{"compound": "Ni₃Cu", "space_group": "C2/m, no. 12", "method": "r²SCAN", "Ni 3d orbital occupancy per atom": 8.8, "mean energy of the filled nickel 3d states measured from the Fermi level [eV]": -2.15, "Cu 3d orbital occupancy per atom": 9.7, "mean energy of the filled copper 3d states measured from the Fermi level [eV]": -3.10}
{"compound": "EuAl", "space_group": "Pmmn, no. 59", "method": "r²SCAN", "mean Eu Bader volume [Å3]": 24.8, "mean Al Bader volume [Å3]": 29.1}
{"compound": "FeP₃", "space_group": "P1̄, no. 2", "method": "r²SCAN", "elastic constant C24 [GPa]": -15.6, "elastic constant C25 [GPa]": 4.1, "elastic constant C26 [GPa]": -35.9, "elastic constant C34 [GPa]": -0.1, "elastic constant C35 [GPa]": -20.6, "elastic constant C36 [GPa]": -0.8}
{"compound": "Sr₂YPt₄Ga₃", "space_group": "P4̄m2, no. 115", "method": "r²SCAN", "Ga 4p orbital occupancy per atom": 2.4, "mean energy of the filled gallium 4p states measured from the Fermi level [eV]": -3.09}
{"compound": "TbDyCu₂O₂Se₂", "space_group": "P4mm, no. 99", "method": "r²SCAN", "electron effective mass in the ab plane [m₀]": 0.24, "conduction-band effective mass along c [m₀]": 0.40}
{"compound": "Ba3P4O13", "space_group": "P1", "method": "r2SCAN shifted to the HSE06 gap", "n∞": 1.63, "high-frequency dielectric constant ε∞": 2.65, "index of refraction n for 589 nm light": 1.64, "long-wavelength birefringence": 0.011, "Δn(589 nm)": 0.011, "Vd": 76}
{"compound": "CrPaSi₂O₈", "space_group": "I4̄m2, no. 119", "method": "r2SCAN+U", "mh* (ab plane) [m₀]": 2.9, "mh* along c [m₀]": 5.0}
{"compound": "Ta₄Nb₃Rh", "space_group": "P4/mmm, no. 123", "method": "r²SCAN", "elastic constant C11 [GPa]": 279, "elastic constant C12 [GPa]": 181, "elastic constant C13 [GPa]": 158, "elastic constant C33 [GPa]": 290, "elastic constant C44 [GPa]": 52.4, "elastic constant C66 [GPa]": 57.3}
{"compound": "ZnTeO4", "space_group": "Pnc2", "method": "HSE", "calculated direct band gap [eV]": 2.27, "calculated SOC-corrected band gap [eV]": 2.27, "calculated direct band gap with SOC [eV]": 2.27}
{"compound": "FeCo₃Ga₂", "space_group": "P3̄m1, no. 164", "method": "r²SCAN", "remark": "metallic, and in good metals electrons carry most of the heat", "K/μ": 1.84, "longitudinal sound velocity [km s⁻¹]": 6.04, "transverse acoustic velocity [km s⁻¹]": 3.39, "average acoustic velocity [km s⁻¹]": 3.77, "Debye temperature [K]": 497, "minimum lattice thermal conductivity κ_min [W m⁻¹ K⁻¹]": 1.4}
{"compound": "K₃LiU₂S₆", "space_group": "C2/m, no. 12", "method": "r2SCAN+rVV10", "U–S nearest-neighbor distance [Å]": 2.71, "Li–S nearest-neighbor distance [Å]": 2.82, "K–S nearest-neighbor distance [Å]": 3.11}
{"compound": "La₂Au₄SnGe₃", "space_group": "P4̄m2, no. 115", "method": "r²SCAN", "real part of the dielectric constant at a wavelength of 633 nm": 0.33, "imaginary part of the dielectric function at 633 nm": 21}
{"compound": "Rb₂NiCo₂S₄", "space_group": "Fmmm, no. 69", "method": "r²SCAN", "largest sphere-integrated spin magnetisation [μB]": 1.01, "relative energy of the lowest-lying non-altermagnetic spin structure (lowest altermagnet taken as zero) [meV per magnetic atom]": -36}
{"compound": "SrPd₈P₂", "space_group": "C2/m, no. 12", "method": "r²SCAN", "G [GPa]": 46.9, "E-modulus [GPa]": 127, "Poisson ratio": 0.35, "density ρ [g/cm^3]": 9.29, "bulk modulus under hydrostatic loading [GPa]": 139, "universal anisotropic index": 0.55}
{"compound": "ZnTaO3F", "space_group": "P-1", "method": "r²SCAN", "F 2p orbital occupancy per atom": 5.7, "normalized first moment of the occupied F 2p projected density of states about the VBM [eV]": -3.36}
{"compound": "HfRhGe", "space_group": "P6̄2m, no. 189", "method": "r²SCAN", "⟨ε2^inter⟩ (800–2500 nm)": 24}
{"compound": "Sc₆Ge₂AsSe₃", "space_group": "C2/m, no. 12", "method": "r²SCAN", "electric field gradient (EFG) Vzz at germanium nuclei [×10²¹ V/m²]": -0.38, "germanium electric field gradient (EFG) asymmetry parameter": 0.36, "absolute value of the nuclear quadrupole coupling constant of germanium [MHz]": 1.80, "highest zero-field quadrupole resonance frequency of the Ge nuclei [MHz]": 0.297, "electric field gradient (EFG) Vzz at arsenic nuclei [×10²¹ V/m²]": -0.46, "arsenic electric field gradient (EFG) asymmetry parameter": 1}
{"compound": "Sr₂Mg₃H₁₀", "space_group": "C2/m, no. 12", "method": "r2SCAN + SOC", "spin splitting of the valence band [meV]": 0.00, "linear spin-splitting coefficient for holes [eV Å]": 0.00, "conduction-band spin splitting [meV]": 0.00, "coefficient α of the linear-in-k spin splitting in the conduction band [eV Å]": 0.00}
{"compound": "Y₈C₃OSe₃", "space_group": "R3̄m, no. 166", "method": "r²SCAN", "electric field gradient (EFG) Vzz at selenium nuclei [×10²¹ V/m²]": -5.09, "selenium electric field gradient (EFG) asymmetry parameter": 0.63}
{"compound": "RbAlP2Se7", "space_group": "C2", "method": "r2SCAN+rVV10", "average electron effective mass [m₀]": 0.64}
{"compound": "Sc3Zn9Ga2", "space_group": "Immm", "method": "r²SCAN", "ε″ (interband, 3 eV)": 18, "ε″ (interband, 5 eV)": 9.2}
{"compound": "K3EuF7", "space_group": "Cm", "method": "r2SCAN shifted to the HSE06 gap", "refractive index n at 21° from [100] (λ = 589 nm)": 1.13, "index of refraction at 589 nm for light polarized 57° from the c-axis": 1.53, "nb(589 nm)": 1.83}
{"compound": "TiPd₆Al₂", "space_group": "C2/m, no. 12", "method": "r²SCAN", "reflectance at 450 nm [%]": 54, "reflectance at 550 nm [%]": 63, "reflectance at 633 nm [%]": 62, "reflectance at 650 nm [%]": 62}
{"compound": "NaCuIn₂Se₄", "space_group": "I4̄, no. 82", "method": "r2SCAN+rVV10", "average electron effective mass [m₀]": 0.12}
{"compound": "C₁₀H₁₄Cl₂N₈O₃", "space_group": "P1̄, no. 2", "method": "r2SCAN+rVV10", "VB1–VB2 splitting [eV]": 0.00}
{"compound": "BaIn₄Ga₃", "space_group": "P4/mmm, no. 123", "method": "r²SCAN", "optical absorption per unit volume of a small spherical particle in water between 400 and 700 nm [μm²/μm³]": 9.8, "optical absorption per unit volume of a small spherical particle in water between 700 and 1350 nm [μm²/μm³]": 4.0}
{"compound": "Ba2(CN2)BrCl", "space_group": "Cm", "method": "r2SCAN+rVV10", "elastic constant C46 [GPa]": 0.7}
{"compound": "K₂NaAgF₆", "space_group": "Fm3̄m, no. 225", "method": "r²SCAN", "Ag–F nearest-neighbor distance [Å]": 2.06, "Na–F nearest-neighbor distance [Å]": 2.19, "K–F nearest-neighbor distance [Å]": 3.00}
{"compound": "Li₄FeSbO₆", "space_group": "C2, no. 5", "method": "r2SCAN+U", "mh at 10° to the (001) plane normal [m₀]": 4.6, "hole mass along the b-axis [m₀]": 4.8, "mh* (10° from a) [m₀]": 9.0}
{"compound": "RbAlS₃", "space_group": "Cc, no. 9", "method": "r2SCAN+rVV10", "E_form [eV atom⁻¹]": -1.18}
{"compound": "C8H12Cd2O11", "space_group": "P-1", "method": "HSE", "calculated direct band gap [eV]": 6.16, "calculated SOC-corrected band gap [eV]": 6.16}
{"compound": "Sr₆Ca₂Mg", "space_group": "P4₂/mnm, no. 136", "method": "r²SCAN", "volume per atom [Å³/atom]": 49.0}